We ran r²SCAN+rVV10 on rescaled rev-vdW-DF2 geometries on stepped Ru(10-15) carrying a layer of O atoms (4.9 at./nm² of O) (remark: the same calculation in rev-vdW-DF2 missed its lab check on pure metals) and found that its per-O average adsorption energy relative to gaseous H2O minus gaseous H2, negative if exothermic is -0.62 eV.